First-principles data

## IrPdSi₂(010) surface (Pmc2₁), 12.1 Å thick film
r2SCAN+SOC results
calculated band gap: 0.00 eV

## BiAsSe₃ (R3m), Si_As defect, 1 out of 7
PBE0 results
net spin magnetisation per cell: 1 μB
largest local magnetic moment (spin contribution): 0.222 μB

## stannite Cu2HgSnSe4 (I-42m), Nb substituting for Sn, 1 in 4
MACE-MPA-0 (machine-learned potential) results
substitution energy E_sub: -0.18 eV

## CaH2PbO2Br2 (Cm), Cl substituting for Br (site 2 of 2), 1 in 8
PET-OMat-S (machine-learned potential) results
substitution energy E_sub: -0.45 eV

## NaBC (P63/mmc)
HSE06 results
calculated maximum bandgap in the neighbourhood of the Fermi energy: 1.835 eV
calculated energy gap between occupied and unoccupied states: 1.835 eV

## SnS₂ (Fd-3m)
LDA results
calculated maximum bandgap in the neighbourhood of the Fermi energy: 1.113 eV
calculated energy gap between occupied and unoccupied states: 1.113 eV
measured: SnS2 (hexagonal, P-3m1): band gap 2.3 eV

## NiGaO₃(001) surface (R-3), 8.8 Å thick film
r²SCAN results
ionization potential (IP): 5.73 eV

## Fe7Co (P4/mmm), Ru substituting for Fe (site 1 of 4), 1 in 28
PBEsol results
a-axis lattice constant: 3.971 Å
unit-cell edge length c: 5.619 Å
average bond length at the dopant site (8 nearest neighbors): 2.465 Å
change in cell volume per atom: 1.236 %